Q: What does PBEsol+DMFT give for VTiGe in P4/nmm?
A: The largest persistent d-electron local moment in the paramagnet is 0.177 μB, the largest instantaneous d-shell moment m_inst is 1.848 μB and the quasiparticle mass renormalisation is 1.239.

Q: What does PBEsol+DMFT give for ordered Hf0.5Ti0.5C in Pmmn?
A: The largest persistent d-electron local moment in the paramagnet is 0.044 μB, the largest instantaneous d-shell moment m_inst is 1.475 μB and the quasiparticle mass renormalisation is 1.022.

Task: estimate the PBEsol+DMFT result for TiBa2S2Te2 in I4/mmm.
Answer: largest persistent d-electron local moment in the paramagnet 0.073 μB, largest instantaneous d-shell moment m_inst 1.482 μB and quasiparticle mass renormalisation 1.053

Q: What does PBEsol+DMFT give for AlCo2La2Si in P4mm?
A: The largest persistent d-electron local moment in the paramagnet is 0.173 μB, the largest instantaneous d-shell moment m_inst is 1.411 μB and the quasiparticle mass renormalisation is 1.193.

Task: estimate the PBEsol+DMFT result for Ga2Mn2S5 in P-3m1 (remark: not the ground state).
Answer: largest persistent d-electron local moment in the paramagnet 4.758 μB and largest instantaneous d-shell moment m_inst 4.784 μB

Q: What does PBEsol+DMFT give for NbZrSrBaO6 in F-43m?
A: The largest persistent d-electron local moment in the paramagnet is 0.270 μB, the largest instantaneous d-shell moment m_inst is 1.462 μB and the quasiparticle mass renormalisation is 1.261.

Q: What does PBEsol+DMFT give for tau-AlMn?
A: The largest persistent d-electron local moment in the paramagnet is 2.494 μB and the largest instantaneous d-shell moment m_inst is 2.919 μB.

Q: What does PBEsol+DMFT give for TiScN in P3m1?
A: The largest persistent d-electron local moment in the paramagnet is 0.106 μB, the largest instantaneous d-shell moment m_inst is 1.505 μB and the quasiparticle mass renormalisation is 1.103.

Q: What does PBEsol+DMFT give for SrNi2Al9 in P6/mmm?
A: The largest persistent d-electron local moment in the paramagnet is 0.032 μB, the largest instantaneous d-shell moment m_inst is 0.942 μB and the quasiparticle mass renormalisation is 1.030.

Task: estimate the PBEsol+DMFT result for V in Im-3m (-1.5% [111] uniaxial strain).
Answer: largest persistent d-electron local moment in the paramagnet 0.345 μB, largest instantaneous d-shell moment m_inst 1.928 μB and quasiparticle mass renormalisation 1.352

Q: What does PBEsol+DMFT give for ordered Mn2FeSi0.5Ge2.5 in Immm?
A: The largest persistent d-electron local moment in the paramagnet is 1.846 μB and the largest instantaneous d-shell moment m_inst is 2.537 μB.

Q: What does PBEsol+DMFT give for L12 TiAl3 in Pm-3m (+1.5% shear strain between [110] and [001])?
A: The largest persistent d-electron local moment in the paramagnet is 0.159 μB, the largest instantaneous d-shell moment m_inst is 1.655 μB and the quasiparticle mass renormalisation is 1.129.

Task: estimate the PBEsol+DMFT result for PtCuO3 in R-3.
Answer: largest persistent d-electron local moment in the paramagnet 0.926 μB and largest instantaneous d-shell moment m_inst 0.979 μB

Task: estimate the PBEsol+DMFT result for MoB4 in P6_3/mmc.
Answer: largest persistent d-electron local moment in the paramagnet 0.017 μB, largest instantaneous d-shell moment m_inst 1.714 μB and quasiparticle mass renormalisation 1.047

Q: What does PBEsol+DMFT give for PdFeRe in P3m1 (remark: not the ground state)?
A: The largest persistent d-electron local moment in the paramagnet is 0.794 μB, the largest instantaneous d-shell moment m_inst is 2.040 μB and the quasiparticle mass renormalisation is 1.703.

Q: What does PBEsol+DMFT give for NiLa in C2/m?
A: The largest persistent d-electron local moment in the paramagnet is 0.088 μB, the largest instantaneous d-shell moment m_inst is 1.011 μB and the quasiparticle mass renormalisation is 1.154.

Q: What does PBEsol+DMFT give for NiAs-type NbS?
A: The largest persistent d-electron local moment in the paramagnet is 0.103 μB, the largest instantaneous d-shell moment m_inst is 1.693 μB and the quasiparticle mass renormalisation is 1.122.

Task: estimate the PBEsol+DMFT result for ScCo2Sn in Fm-3m.
Answer: largest persistent d-electron local moment in the paramagnet 0.463 μB, largest instantaneous d-shell moment m_inst 1.420 μB and quasiparticle mass renormalisation 1.981

Q: What does PBEsol+DMFT give for Ti3Se2 in I4/mmm?
A: The largest persistent d-electron local moment in the paramagnet is 0.153 μB, the largest instantaneous d-shell moment m_inst is 1.642 μB and the quasiparticle mass renormalisation is 1.223.

Q: What does PBEsol+DMFT give for α-AuTi?
A: The largest persistent d-electron local moment in the paramagnet is 0.055 μB, the largest instantaneous d-shell moment m_inst is 1.657 μB and the quasiparticle mass renormalisation is 1.147.

Q: What does PBEsol+DMFT give for RuB2 in Pmmn (+2.25% shear strain between [001] and [100])?
A: The largest persistent d-electron local moment in the paramagnet is 0.044 μB, the largest instantaneous d-shell moment m_inst is 1.504 μB and the quasiparticle mass renormalisation is 1.074.

Task: estimate the PBEsol+DMFT result for MoSi2-type FeAl2 in I4/mmm.
Answer: largest persistent d-electron local moment in the paramagnet 0.070 μB, largest instantaneous d-shell moment m_inst 1.588 μB and quasiparticle mass renormalisation 1.309

Q: What does PBEsol+DMFT give for Ba2CrNbSO5 in I4mm (remark: not the ground state)?
A: The largest persistent d-electron local moment in the paramagnet is 2.957 μB and the largest instantaneous d-shell moment m_inst is 3.120 μB.

Task: estimate the PBEsol+DMFT result for NiPt2Ge in Fmmm.
Answer: largest persistent d-electron local moment in the paramagnet 0.096 μB, largest instantaneous d-shell moment m_inst 1.000 μB and quasiparticle mass renormalisation 1.309

Q: What does PBEsol+DMFT give for InCr2B2 in Cmmm?
A: The largest persistent d-electron local moment in the paramagnet is 0.395 μB, the largest instantaneous d-shell moment m_inst is 1.962 μB and the quasiparticle mass renormalisation is 1.407.

Q: What does PBEsol+DMFT give for CoNiAgIr in Pmm2?
A: The largest persistent d-electron local moment in the paramagnet is 1.211 μB, the largest instantaneous d-shell moment m_inst is 1.774 μB and the quasiparticle mass renormalisation is 2.628.

Task: estimate the PBEsol+DMFT result for Co2Cr in C2/m (at the lattice parameters of CrRh2).
Answer: largest persistent d-electron local moment in the paramagnet 2.286 μB, largest instantaneous d-shell moment m_inst 3.078 μB and quasiparticle mass renormalisation 3.221

Q: What does PBEsol+DMFT give for CrV3Se8 in P-3m1?
A: The largest persistent d-electron local moment in the paramagnet is 2.824 μB and the largest instantaneous d-shell moment m_inst is 3.149 μB.

Q: What does PBEsol+DMFT give for ordered TaW0.5Mo0.5N2 in Amm2?
A: The largest persistent d-electron local moment in the paramagnet is 0.127 μB, the largest instantaneous d-shell moment m_inst is 1.688 μB and the quasiparticle mass renormalisation is 1.063.

Q: What does PBEsol+DMFT give for InTi2Hf3 in Cmmm (pressure: 6 GPa)?
A: The largest persistent d-electron local moment in the paramagnet is 0.216 μB, the largest instantaneous d-shell moment m_inst is 1.644 μB and the quasiparticle mass renormalisation is 1.117.

Task: estimate the PBEsol+DMFT result for CrAuSe4 in P2/m.
Answer: largest persistent d-electron local moment in the paramagnet 3.251 μB and largest instantaneous d-shell moment m_inst 3.471 μB

Q: What does PBEsol+DMFT give for Hf3ZrTi2N6 in P4/mmm?
A: The largest persistent d-electron local moment in the paramagnet is 0.135 μB, the largest instantaneous d-shell moment m_inst is 1.450 μB and the quasiparticle mass renormalisation is 1.147.